DFT results

Rb6AgCl8 in R-3 by hybrid DFT (HSE06) -> sizes of the largest moments within atomic spheres (Ag) 0.42 μB